DFT results

Crystal  Space group  Case  Theory  Remark  Result
In3NiCa3Ge2  P-62m  -  DFT (r2SCAN)  -  density of states within about 0.2 eV of the Fermi level 0.261 states/eV per atom
FeCs3Br5  I4/mcm  selenium dopant on a bromine site (next to 1 Fe), 1 of 20 replaced  DFT-PBEsol  -  substitution energy 1.20 eV
GaInIr2  P4/mmm  -  MACE-MPA-0 (machine-learned potential)  -  formation energy -0.24 eV per atom
Ta5AlSi2  Fmmm  Pb substituting for Al, 1 in 4  r2SCAN+SOC  -  density of states within about 0.4 eV of the Fermi level 0.264 states/eV per atom
Sc3YMg3 (0001)  P63/m  d_slab = 10.5 Å  DFT (r2SCAN)  -  surface energy 1.07 J/m²
Au3PdLa2Ge4  C222  cadmium dopant on a gold site (4-fold site), 1 of 9 replaced  mBEEF  -  density of states within about 0.4 eV of the Fermi level 0.371 states/eV per atom
Sn4Ir4Sr3  I-42m  neutral antisite tin on the iridium sublattice, 33-atom simulation cell, with respect to the elemental phases  vdW-DF-C09  doubtful: it includes the strain energy of another functional's geometry  formation energy 1.01 eV
pyrite-type GeN2 (110)  Pa-3  d_slab = 6.6 Å  WC  -  calculated band gap 0.00 eV
MnP-type iridium monosilicide (110)  Pnma  d_slab = 5.6 Å  SOGGA  -  calculated band gap 0.00 eV
GeS2  P42/nmc  Cu substituting for Ge, 1 in 8  PBEsol+D3(BJ)  doubtful  net spin moment of the cell 0.001 μB; largest spin moment on one atom 0.000 μB
In6Au12Pd (0001)  R-3  d_slab = 8.0 Å  DFT-PBEsol  doubtful  density of states within about 0.2 eV of the Fermi level 0.276 states/eV per atom
GdSr2O4  Pbam  -  DFT-PBEsol  -  lattice constant a 6.122 Å; lattice constant b 10.05 Å; lattice constant c 3.566 Å; density 6.002 g/cm³; mean distance to the nearest neighbour 2.297 Å; shortest distance between two atoms 2.170 Å
Ag9BS6  P1  neutral B-on-S antisite (site 3 of 6), 32-atom cell, from the pure elements  DFT (r2SCAN)  -  formation energy 3.09 eV
ZnCu2SiSSe3  P1  neutral missing copper atom, 40-atom simulation cell, with respect to the elemental phases  DFT (r2SCAN)  -  formation energy 0.35 eV
anti-CdI2-type dititanium oxide  -  arsenic dopant on a titanium site, 1 of 18 replaced  hybrid DFT (HSE06)  -  substitution energy 1.37 eV
Zn3Mg2S3O2  P1  -  DFT (r2SCAN)  -  calculated band gap 2.40 eV
CuNiIrBa  R3m  -  hybrid DFT (HSE06)  doubtful: it includes the strain energy of another functional's geometry  formation energy -0.06 eV per atom
ZnY2Ge  C2/m  -  DFT-PBEsol  -  volume 21.5 Å³ per atom
Fe2LaKO6  P4/mmm  -  WC  -  density of states within about 0.4 eV of the Fermi level 0.284 states/eV per atom; largest spin moment on one atom 2.868 μB
Ti4RuNi3Si4  Pm  Sb substituting for Si (site 4 of 4), 1 in 8  SOGGA  -  density of states within about 0.4 eV of the Fermi level 0.675 states/eV per atom
GaVO3 (10-10)  P63/mmc  d_slab = 8.2 Å  DFT (r2SCAN)  -  largest spin moment on one atom 1.685 μB
Ca2InBi5  I4/mmm  -  r2SCAN+D3(BJ)  -  density of states within about 0.4 eV of the Fermi level 0.457 states/eV per atom
tin carbide (SnC)  R-3m  lithium dopant on a tin site, 1 of 14 replaced  TPSS  doubtful: it includes the strain energy of another functional's geometry  substitution energy -0.97 eV
CuNCO  P21/m  -  HSE06+D3(BJ)  -  median energy of the optical transitions 6.086 eV
W3GeSi5  -  thin (110)-oriented layer, t ≈ 9 Å, outermost Ge atoms replaced with Pd  DFT (r2SCAN)  -  work function 4.51 eV
Ag3Cu2  I4/mmm  -  DFT (r2SCAN)  -  formation energy 0.06 eV per atom
Ba2MnB2O6  C2/m  (100) surface, 12.5 Å film  HISS  not the ground state  calculated band gap 3.79 eV
PdPt14Ru  P4/mmm  neutral antisite ruthenium on the platinum sublattice (site 2 of 5), 32-atom simulation cell, with respect to the elemental phases  DFT (r2SCAN)  -  formation energy 0.43 eV
Sr2MgPt4Ga3  P-4m2  neutral Pt-on-Mg antisite, 40-atom cell, from the pure elements  DFT-PBEsol  -  formation energy 0.69 eV
HgCu2SiSe4  Pmn21  palladium dopant on a copper site, 1 of 8 replaced  DFT (r2SCAN)  -  lattice constant a 7.990 Å; lattice constant b 6.852 Å; lattice constant c 6.634 Å; mean distance from the doped site to its 4 nearest neighbours 2.500 Å; change in volume per atom 0.759 %
PbO  I4/m  Li substituting for Pb, 1 in 12  r2SCAN+rVV10  -  substitution energy -0.27 eV
Cu4Ba2GeSb3  P-4m2  neutral antisite antimony on the copper sublattice (site 1 of 3), 30-site supercell  r2SCAN+SOC  -  density of states within about 0.4 eV of the Fermi level 0.325 states/eV per atom